We ran hybrid DFT (HSE06) on an Au substitutional on Zn in zinc indium gallium oxide (ZnInGaO4) in #160 and found that its zero phonon line (hole capture at charge 0) is 1.99 eV, its relaxation energy (hole capture at charge 0) is 1.20 eV, its mean phonon energy (hole capture at charge 0) is 51 meV, its lower bound on the Huang Rhys factor (hole capture at charge 0) is 23.6, its classical barrier to nonradiative capture (hole capture at charge 0) is 0.13 eV and its emission peak if radiative (hole capture at charge 0) is 0.79 eV. We ran DFT (r2SCAN) on Cl segregated to the coincidence interface between Cu(111) and C-terminated 3C-SiC(-1-1-1) (0.72 nm² of interface per solute atom, surface cell ratio 13:9, relative rotation 13.9°, residual SiC strain -1.4% / -1.4%) (remark: not checked against measurements; an idealized interface, with no sites tried inside the SiC) and found that its segregation energy from a substitutional site in bulk Cu (negative if bound) (most stable site) is -0.77 eV. When polar orthorhombic (Pca21) Hf0.5Zr0.5O2 with Ca on 3.12% of the cation sites and compensating vacancies on 1.56% of the O sites (clamped to the polar phase's (111) plane at 0% biaxial strain, in its own lowest orientation, one quasi-random Zr16Hf15CaO63 cell) is calculated with r2SCAN+rVV10, the mean Bader charge of Ca is 1.58 e, the mean Bader charge of Hf is 2.73 e, the mean Bader charge of Zr is 2.69 e and the mean Bader charge of O is -1.36 e. We ran DFT (PBEsol) on a Rh substitutional on Mo in tetragonal MoSi2 (remark: not checked against measurements) and found that its change in formation energy at a hydrostatic volume change of -1.5% is -10 meV, its change in formation energy at a hydrostatic volume change of +1.5% is 7 meV, its change in formation energy at -2% biaxial strain in the (001) plane is 6 meV, its change in formation energy at +2% biaxial strain in the (001) plane is -84 meV, its change in formation energy at -1% strain under uniaxial stress along [100] is -9 meV and its change in formation energy at +1% strain under uniaxial stress along [100] is -28 meV.